At the r²SCAN+rVV10 with HSE06 band edges level, Ca at the In position in indium arsenide InAs (μi = μi(pure element) for every species) (remark: not checked against measurements) shows a formation energy with Fermi level in mid gap of -0.14 eV and a most stable charge with Fermi level in mid gap of -1 e.
According to transition-state theory on r²SCAN+rVV10, the reaction pyridine → C5H5N* (in which its C bonds to the surface's O) on disordered RuO2/Ru(0001) with 3.8 OH nm⁻², a stand-in for ruthenium's native oxide (supercell area 1.57 nm², p_gas = 10 Pa) (remark: this method missed its lab check on sticking probabilities; a higher saddle may lie on the way; includes a rearrangement of the surface; one patch of a glass that a learned potential made; with estimated vibrations) has a log10 of the prefactor of the reaction from the adsorbed state in s⁻¹ (250 °C) of 12.4 and a log10 of the rate constant of the reaction from the adsorbed state in s⁻¹ (250 °C) of -8.2.
At the r2SCAN level, an O atom (bonded to 1 In and 3 Zn; 2.73 Å from the defect) at an O vacancy (charge +2; the missing O was bonded to 1 In and 3 Zn; nearest metals Zn at 1.9 Å, In at 2.1 Å, Zn at 2.2 Å, Zn at 3.1 Å and Zn at 3.2 Å) in indium zinc oxide (amorphous, 1 In per 1 Zn) (remark: such values missed their lab check; a learned potential made the glass) shows a quadrupole coupling C_Q of ¹⁷O of 2.78 MHz and a field-gradient asymmetry η of 0.57.
At the scalar-relativistic r²SCAN level, a neutral Cs atom interacting with a second neutral Cs atom in vacuum (lowest-energy electronic state found) shows a highest occupied orbital energy (2.4 Å apart) of -2.48 eV, a highest occupied orbital energy (2.6 Å apart) of -2.44 eV, a highest occupied orbital energy (2.8 Å apart) of -2.44 eV, a highest occupied orbital energy (3 Å apart) of -2.44 eV, a highest occupied orbital energy (3.25 Å apart) of -2.46 eV and a highest occupied orbital energy (3.5 Å apart) of -2.47 eV.